First-principles data

r2SCAN meta-GGA gives an O atom (bonded to 3 In; to 4 In without the defect; 2.30 Å from the defect) at an O vacancy (charge +2; the missing O was bonded to 3 In; nearest metals In at 2.1 Å, In at 2.5 Å, In at 2.8 Å, Zn at 3.0 Å and Zn at 3.3 Å) in a-InZnO (In:Zn = 2:1) (remark: such values missed their lab check; a learned potential made the glass; includes a lasting rearrangement of the glass) a quadrupole coupling C_Q of ¹⁷O of 3.49 MHz and a field-gradient asymmetry η of 0.45.
r²SCAN+rVV10//rev-vdW-DF2 predicts that CH3CH2I on PF3-precovered Mo(110) (3.6 PF3/nm²) (A = 1.12 nm²) (remark: the same calculation in rev-vdW-DF2 missed its lab check on clean surfaces) has an adsorption energy (negative if bound) of -1.81 eV and a change in adsorption energy from the clean surface (positive if weaker) of -0.25 eV.
r²SCAN with HSE06 band edges gives interstitial F in MgZn7Se8 (space group F-43m) (an ordered alloy, in the growth that favours it most, with chemical potentials relative to the elements of -4.31 eV for F) (remark: a lower state may be missing; not checked against measurements) a formation energy with Fermi level at valence band top (charge +1) of 2.03 eV, a formation energy with Fermi level at valence band top (charge -1) of 3.00 eV and a formation energy with Fermi level in mid gap of 1.76 eV.
r²SCAN-D4//rev-vdW-DF2 predicts that gaseous Ga2(C5H9O2)2(C4H9)4 in the saturated vapor over solid Ga2(C5H9O2)2(C4H9)4 (C5H9O2 has SMILES [O-]CC1CCCO1, C4H9 has SMILES [CH2-]C(C)C) (hypothetical molecular crystal isostructural with the Al analogue, space group P-1, 1 f.u. per primitive cell) (remark: the same calculation in rev-vdW-DF2 missed its lab check on differences between like compounds; melting and decomposition are ignored; this method overstates metal-organics' vapor pressures, on average over tenfold) has a mole fraction (at the temperature where the vapor pressure is 1 Torr) of 1.
r2SCAN meta-GGA gives an O atom (bonded to 1 Ga and 2 Zn; 3.81 Å from the defect) at an O vacancy holding one H (charge +1; as H on metal; the missing O was bonded to 2 Ga and 1 Zn; nearest metals Ga at 1.5 Å, Ga at 2.1 Å, Zn at 2.3 Å, Ga at 3.3 Å and Ga at 3.4 Å) in amorphous Ga-Zn oxide (Ga:Zn = 1:1) (remark: such values missed their lab check; a learned potential made the glass) a quadrupole coupling C_Q of ¹⁷O of 4.84 MHz and a field-gradient asymmetry η of 0.36.
TASK gives interstitial O near the interface of amorphous Al2O3 on bixbyite In2O3(001) (2.7 Å into the amorphous Al2O3 from interface 2, bonded to 1 Al + 1 In + 1 O at charge +2, bonded to 3 Al at charge -2) (remark: one site in one model; a metastable level in HSE06; the defect moves or rebonds away from this site; not converged with the cell's size; its depth differs with its charge; the same calculation in HSE06 missed its lab check) a transition level above valence band of bixbyite In2O3 (-1/-2) of 1.90 eV.
RPBE//rev-vdW-DF2 gives the elementary step SiF4* → SiF3* + F* on the F-precovered (14.8 per nm²) Si-terminated Mo3Si(110) surface (A = 1.35 nm²) (remark: the layer has a lower arrangement that the search missed; the barrier may be too high, as the path starts above the reactants' lowest state; the surface itself rearranges; counts from the reactant's rearranged layer; the top may be too high, as its layer is in a higher form than the reactant's; may include a further rebuilding of the surface) an energy of the transition state relative to the gas-phase reactant of 3.67 eV and an energy of the transition state less that on the clean surface, both relative to the gas of 2.52 eV.
PBE0-D3(BJ)/SMD//B3LYP-D4 predicts that HCl attack on a GeH(SiH3)2-OH cluster representing SiGe with Ge–O bond rupture in aqueous medium (1 mol dm⁻³ preassociated etchant, 3 further water molecules treated explicitly, direct adduct-free route, not the lowest-lying one located) (remark: this method missed its lab check) has a Gibbs energy barrier at 25 °C (largest rise from the reactants or any minimum reached first) of 30.7 kJ/mol.
r2SCAN meta-GGA predicts that the Y-Cl pair (Y_Zr–Cl_O) in monoclinic ZrO2 (ground-state structure at each charge state q) (remark: the supercell may bias an open shell's anisotropy; unreliable, as a carrier is only weakly bound; not checked against measurements) has a slope of the formation energy with tensile biaxial strain in the (001) plane (charge -1, Fermi level at the valence band top) of -368 meV/% and a slope of the formation energy with tensile strain under uniaxial stress along [100] (charge -1, Fermi level at the valence band top) of -83 meV/%.
binary-encounter-Bethe (BEB) theory on Hartree-Fock orbitals with an ωB97M-V threshold predicts that gaseous TeH(OSiMe3) (name: hydrido(trimethylsiloxo)tellurium) (remark: this method missed its lab check) has a peak total electron-impact ionization cross section of 18.1 Å².
HSE06 hybrid DFT predicts that a Ta interstitial (Ta_i) in zinc-blende GaAs (charge +2, spin 3/2, about Td symmetry, nucleus: Ga with 4 As at 2.45 to 2.46 Å, 8.39 Å from the atom with the most spin, mean of 24 alike) has a net spin on the atom (in its Voronoi cell) of 0.001 electrons and a net p spin on the atom (in its PAW sphere) of 0.001 electrons.
TASK gives an O vacancy with added 2 H near the interface of amorphous ZrO2 on amorphous SiO2 (0.3 Å into the amorphous ZrO2 from interface 1) (remark: one site in one model; a metastable level in HSE06; the same calculation in HSE06 missed its lab check) a transition level above valence band of amorphous ZrO2 (+1/0) of 1.46 eV.